crystal & space group & experiment & method & ΔEf [eV per atom] \\
\hline
ScCuGa3 & I4mm, No. 107 & - & r2SCAN & -0.4 \\
stannite CuZn2GaSe4 & - & - & r2SCAN+rVV10 & -0.7 \\
BeCN2 & P21/c, No. 14 & - & r2SCAN+rVV10 & -0.6 \\
SrCl2 & P4/nmm, No. 129 & SrCl2 (Fm-3m): formation enthalpy = -828.4 kJ/mol, or -2.862 eV/atom (298 K) & r2SCAN+rVV10 & -2.9 \\
Rb2Si5O11 & C2, No. 5 & - & r2SCAN+rVV10 & -2.9 \\
BaSrZnCl6 & P21, No. 4 & - & r2SCAN+rVV10 & -2.4 \\
Li2BN2 & I4/mmm, No. 139 & - & PBE & -0.5 \\
LiBC & P63/mmc, No. 194 & - & r2SCAN+rVV10 & -0.5 \\
CeAc2O5 & R-3m, No. 166 & - & r2SCAN & -3.6 \\
TiIrGe & Pnma, No. 62 & - & r2SCAN & -0.8 \\
Y2SnI2 & R-3m, No. 166 & - & optB86b-vdW & -1.2 \\
MgAl2O4 spinel & Fd-3m, No. 227 & formation enthalpy = -2300.3 kJ/mol (spinel, 298 K, internally consistent dataset, optimised value) & r2SCAN+rVV10 & -3.3 \\